Calculated properties

At the PET-OMat-S (machine-learned potential) level, the (100) surface of monoclinic Ni5Ge (space group #12) (d_slab = 3.7 Å) shows a surface energy of 2.25 J/m².
According to r2SCAN meta-GGA, the (11-20) surface of Zr2S (space group P-3m1) (3.5 Å film) has a surface energy of 1.69 J/m².
According to SevenNet-l3i5 (machine-learned potential), the (100) surface of Cu2Ge3O8 (space group C2/m) (9.6 Å film) (remark: not the ground state) has a surface energy of 0.32 J/m².
According to DFT-LDA, the (100) surface of tetragonal PuOs2Si2 (space group #139) (d_slab = 4.1 Å) (remark: doubtful: it includes the strain energy of another functional's geometry) has a surface energy of 2.50 J/m².
At the r2SCAN meta-GGA level, the (110) surface of monoclinic Sr3Rh4Zn2 (space group #12) (d_slab = 8.0 Å) shows a surface energy of 1.05 J/m².
According to r2SCAN meta-GGA, the (111) surface of Ca8Rh (space group Fm-3m) (19.1 Å film) has a surface energy of 0.42 J/m².
According to r2SCAN+SOC, the (110) surface of tetragonal Y4AuAl3 (space group #123) (d_slab = 5.0 Å) (remark: doubtful: it includes the strain energy of another functional's geometry) has a surface energy of 1.11 J/m².
According to HSE06 hybrid DFT, the (101) surface of CaY2Zn2 (space group P4/mbm) (11.8 Å film) (remark: doubtful: it includes the strain energy of another functional's geometry) has a surface energy of 0.97 J/m².
According to r2SCAN meta-GGA, the (100) surface of orthorhombic Ta2Ru5As (space group #55) (d_slab = 5.4 Å) has a surface energy of 2.67 J/m².
According to PET-MAD-S 1.6 (machine-learned potential), the (110) surface of ScZrIrAg (space group F-43m) (9.3 Å film) has a surface energy of 1.40 J/m².
At the HSE06 hybrid DFT level, the (110) surface of tetragonal TaSe4 (space group #124) (d_slab = 12.5 Å) (remark: doubtful: it includes the strain energy of another functional's geometry) shows a surface energy of -0.03 J/m².
At the TM level, the (110) surface of tetragonal HfZrBi (space group #107) (d_slab = 13.2 Å) (remark: doubtful: it includes the strain energy of another functional's geometry) shows a surface energy of 1.50 J/m².
At the WC level, the (010) surface of orthorhombic TiMo3 (space group #65) (d_slab = 9.0 Å) (remark: doubtful: it includes the strain energy of another functional's geometry) shows a surface energy of 2.78 J/m².
At the GGA-PBEsol level, the (010) surface of orthorhombic WHg2TlF6 (space group #71) (d_slab = 7.8 Å) shows a surface energy of 0.05 J/m².
According to r2SCAN meta-GGA, the (100) surface of FrNa2Bi (space group Pmmn) (8.2 Å film) has a surface energy of 0.34 J/m².
According to BEEF-vdW, the (10-10) surface of TaV2 (space group P63/mmc) (13.1 Å film) (remark: doubtful: it includes the strain energy of another functional's geometry) has a surface energy of 2.86 J/m².